First-principles data

crystal & symmetry & case & functional & remark & isotropic hf interaction constant a of ⁶⁹Ga [MHz] & ⁶⁹Ga anisotropic hyperfine parameter b (A∥ = a + 2b) [MHz] \\
\hline
wurtzite GaN & P63mc & Cd on Ga's site, charge 0, spin 1/2, about Cs symmetry, nucleus: Ga with 4 N at 1.93 to 1.94 Å, 1.94 Å from the atom with the most spin, mean of 2 alike & r2SCAN on HSE06 geometries & the isotropic part lacks core polarization; in a test radical the isotropic part was over 25% off the all-electron value & -76.3 & 1.79 \\
β-gallium sesquioxide & - & Re_Ga defect, charge +1, spin 3/2, on the Ga site with 6 O at a mean 2.00 Å, about Cs symmetry, nucleus: Ga with 4 O at 1.82 to 1.89 Å, 3.37 Å from the atom with the most spin & r2SCAN on HSE06 geometries & the isotropic part lacks core polarization; in a test radical the isotropic part was over 25% off the all-electron value & 20.0 & 1.11 \\